DFT results

With SG4, we obtain for the (001) surface of BaTeS3 (space group Pnma) (16.5 Å film) a CBM depth below vacuum of 2.83 eV.